| Compound | Case | Functional | Remark | Energy required for removal at the least strongly held site found, any ligands being taken from the surface [eV] |
|---|---|---|---|---|
| (1-102) surface of α-Al2O3 with 4.1 HF per nm² adsorbed on the clean surface | removal of one surface atom as H2O(g), lateral cell area of 1.22 nm² | HSE06//r²SCAN+rVV10 | not checked against measurements; an upper bound | 2.28 |
| GaN(0001) with 3.8 × 10¹⁴ HF/cm² adsorbed on an initial termination of 75% Ga–OH and 25% Ga–H2O | removal of one surface atom as GaF3(g), lateral cell area of 1.05 nm² | rev-vdW-DF2//r²SCAN+rVV10 | not checked against measurements; a rebuilt layer, which a real surface needn't reach; an upper bound; the polar slab has an unscreened field; the starting surface has a lower form | 3.41 |
| Ge(100)-(2×1), with one H on each dimer atom, after adsorbing 2.3 HF per nm² | removal of one surface atom as GeF2(g), 1.28 nm² cell | HSE06//r²SCAN+rVV10 | not checked against measurements; a rebuilt layer, which a real surface needn't reach; an upper bound | 1.06 |
| 4H-SiC(000-1):H (one H per top C atom) following adsorption of 4.1 H per square nanometre | removal of one surface atom as SiH(g), lateral cell area of 0.98 nm² | RPBE//r²SCAN+rVV10 | not checked against measurements; a rebuilt layer, which a real surface needn't reach; an upper bound; on the hexagonally stacked one of this polytype's two terraces | 8.36 |
| Nb(110) surface carrying 1.1 adsorbed fluorine atoms per nm², with no termination before adsorption | removal of one surface atom as Nb(g), lateral cell area of 0.92 nm² | rev-vdW-DF2//r²SCAN+rVV10 | not checked against measurements; an upper bound | 8.39 |